{"formula": "reaction Mo(N(CH3)2)3* → Mo(N(CH3)2)2* + N(CH3)2* on Si-terminated tetragonal MoSi2(112)", "xc": "RPBE//rev-vdW-DF2", "remark": "the surface itself rearranges; the barrier may be too low, as DFT didn't follow the whole path", "activation barrier from the adsorbed reactant [eV]": 0.55}
{"formula": "bare (0001) surface of α-Al2O3", "case": "etch step *OH + *OH → *O + H2O(g) (H2O forming from OH and a neighbouring OH; once the site has reacted with 2 HF), surface unit cell of 1.37 nm²", "xc": "RPBE//r2SCAN+rVV10", "remark": "not checked against measurements; a better way to the gas may need less; the initial surface may have a lower form", "overall barrier (largest rise from any state to a later one, desorption included) [eV]": 1.66}